First-principles data

Calculations on VNbB (I4/mmm) with MGGAC yield an average DOS within approximately ±0.2 eV of the Fermi level of 0.438 states/eV per atom.